DFT results

Formula; Symmetry; System; Functional; d(Be–O) of the most stretched bond at shear strain γ = 17.5% [Å]; d(Be–O) of the most stretched bond at shear strain γ = 21% [Å]; d(Be–O) of the most stretched bond at shear strain γ = 24.5% [Å]; d(Be–O) of the most stretched bond at shear strain γ = 28% [Å]; d(Be–O) of the most stretched bond at shear strain γ = 31.5% [Å]; d(Be–O) of the most stretched bond at shear strain γ = 35% [Å]
beryllium oxide; P6₃mc; wurtzite-type, sheared along [21̄1̄0] on (0001) with the remaining stresses relaxed to zero; r2SCAN; 1.709; 1.724; 1.740; 1.757; 1.775; 1.793